Calculated properties

* NbIrAgAl in No. 131: PET-OMat-S (machine-learned potential) Hill-averaged shear modulus GH 35.72 GPa, E_VRH 100.4 GPa, C11 291.6 GPa, C12 77.10 GPa, C13 152.2 GPa, C33 255.0 GPa
* Xe in No. 194: TM calculated band gap 6.32 eV; vs measured: Xe (solid, Fm-3m): band gap = 9.3 eV (55 K)
* Ti2V3Rh in No. 166, fixed Hf2V3Rh cell: SevenNet-0 (machine-learned potential) bulk modulus 113 GPa
* Pb2FeTaO6 in No. 123, (110) in-plane biaxial strain of -1.2%: PBEsol (remark: not the ground state) net magnetization 0.34 Bohr magnetons per atom